{"compound": "ScAl", "space_group": "Pm-3m", "system": "Co migration by the vacancy mechanism, on Al's site, paired with a vacancy of Al", "method": "RPBE on r²SCAN geometries", "remark": "the same calculation in r2SCAN missed its lab check; the whole cell distorts, so it may depend on the cell's size; an upper bound", "Ea for diffusion at constant cv [eV]": 2.27}